Calculated properties

We ran G0W0@ωB97X-D3(BJ)//ωB97X-D3(BJ) on gaseous ZnCl(NH2) (name: amidochlorozinc) and found that its binding energy of occupied level 1, counted from the highest, with levels of like energy grouped is 9.9 eV.